Calculated properties

FeB-type hafnium monosilicide (001) (No. 62), 10.5 Å slab by DFT (PBE) => work function 4.0 eV
SnGaScMgN₄ (No. 6), C_N (next to 1 Ga, 2 Mg and 1 Sn), +3.6% biaxial strain in the (100) plane (indexed on the ordered cell), 1 in 16 by hybrid DFT (HSE06) => computed widest band gap in the vicinity of the Fermi level 1.659 eV, computed HOMO-LUMO energy gap ΔE_HL 1.659 eV, total magnetic moment per cell 1 μB, largest on-site spin moment 0.444 μB
Co₂GeS₂Se (No. 4) by DFT (PBE) (remark: doubtful: the gap is so narrow that the bands may be crossed or inverted) => computed minimum vertical band gap 0.498 eV
ZrHfBa₂O₆ (No. 123) by DFT (PBEsol) => lattice constant a 5.901 Å, cell length c 4.172 Å
ditantalum pentoxide (110) (No. 65), 3.7 Å slab by optB88-vdW => ionisation energy 7.0 eV
MnP-type CrP (Pnma), (100) surface, 10.6 Å film by DFT (PBE) (remark: doubtful) => computed band-gap energy 0.0 eV
Sn₃S₂Se₄ (No. 156), Cl_S (site 2 of 2), Cl doping level: 25% by revPBE (remark: doubtful) => total magnetic moment per cell 0.278 μB, largest on-site spin moment 0.060 μB
Fe₂SSe (No. 99), 2D form, 2-layer-thick film by DFT-LDA (remark: doubtful) => N(E) within ~0.2 eV of E_F 0.623 states/eV per atom
ZnMg₃O₄ (No. 25), N_O (site 3 of 4), on 1 of 16 sublattice sites by SevenNet-0 (machine-learned potential) => energy of substitution 4.9 eV
SnSSe (P-3m1), Ta substituting for Sn, under -0.8% of biaxial strain in the (0001) plane (on the ordered crystal's own axes), 25% Ta by hybrid DFT (HSE06) (remark: doubtful) => total magnetic moment per cell 0.375 μB, largest on-site spin moment 0.241 μB
Cu₃Co (No. 15) by DFT (r2SCAN) => N(E) within ~0.2 eV of E_F 0.457 states/eV per atom, degree of spin polarisation around E_F -36.04 %, largest on-site spin moment 1.873 μB
SnTiS₂Te₂ (No. 156), neutral Te_S (next to 3 Sn), 24-atom supercell, referenced to the pure elements by PBE+D3(BJ) => E_form 0.8 eV
PbInLa₁₂Mg₂ (No. 1) by DFT (PBE) => average nearest-neighbor distance around Pb (CN = 12) 3.581 Å
FePt, film, in (110) orientation,, roughly 8 angstroms thick by DFT-LDA => magnetic moment 1.7 μ_B/atom
Ru₂BiTiO₆ (No. 146) by DFT (PBEsol) => ΔE_f -1.5 eV/atom
Ti₂ZrHfO₈ (No. 6) by DFT (PBE) => lattice constant a 6.274 Å, unit-cell parameter b 3.932 Å, cell length c 9.334 Å
NiPtFe (11-20) (No. 156), 6.6 Å slab by DFT (PBEsol) => work function 4.7 eV
AgCu₃I₄ (No. 215) by DFT (PBE) => computed widest band gap in the vicinity of the Fermi level 1.211 eV, computed HOMO-LUMO energy gap ΔE_HL 1.211 eV
FeMnB₂, film, in (100) orientation,, ca. 7 Å thick, in the ordered crystal's own setting, outermost Fe sites occupied by Os by DFT (PBEsol) => magnetic moment 0.8 μ_B/atom
columbium (110), 9.4 Å slab by PW91 => computed band-gap energy 0.0 eV [experiment: bulk Nb (Im-3m): band gap = 0 eV (a metal, no gap)]
ZrHf₆N₇ (No. 12), Cl_N (site 1 of 4), Cl doping level: 7.14% by DFT (r2SCAN) => lattice constant a 10.79 Å, unit-cell parameter b 3.223 Å, cell length c 9.722 Å, average distance from the dopant site to its 6 nearest neighbors 2.553 Å, relative variation of the volume per atom 3.826 %
pyrite-type platinum dibismuthide (No. 205) by DFT (PBEsol) => N(E) within ~0.4 eV of E_F 0.363 states/eV per atom
Mg₂SSe (No. 115), neutral Sᵢ, 32-atom supercell by DFT (PBEsol) => largest host-atom relaxation distance 1.077 Å
Hg₂SiO₄ (No. 70) by MACE-MPA-0+D3(BJ) (machine-learned potential) => ΔE_f -1.5 eV/atom
Sn₂Ge₂S₅Se₃ (No. 8) by DFT (PBEsol) => average nearest-neighbor distance around Sn (CN = 6) 2.599 Å, average nearest-neighbor distance around Ge (CN = 6) 2.497 Å
Mg2ZnO3 (Cc), neutral O vacancy (site 3 of 3), 36-atom cell by DFT (PBEsol) => computed widest band gap in the vicinity of the Fermi level 1.948 eV, computed HOMO-LUMO energy gap ΔE_HL 1.948 eV
rubidium fluoride (001) (No. 225), 13.7 Å slab by HSE06@PBE => electron affinity χ 0.6 eV
Rh₂Th (10-10) (No. 194), 12.1 Å slab by DFT (r2SCAN) => surface energy σ 1.6 J/m²
hafnium(IV) silicate (110) (No. 216), 8.7 Å slab by DFT (PBE) (remark: doubtful: it includes the strain energy of another functional's geometry) => surface energy σ 1.6 J/m²
Al₇Te₁₀ (No. 155), neutral V_Te (site 1 of 5), supercell size: 34 atoms, chemical potential limit: Te-rich by DFT (PBEsol) => E_form 2.3 eV
PdK₂C₂ (11-20) (No. 164), 10.4 Å slab by DFT-LDA => ionisation energy 2.8 eV
ZrHfSiO₆ (No. 1) by DFT (PBEsol) => max. Γ phonon freq. (computed cell) 1035 1/cm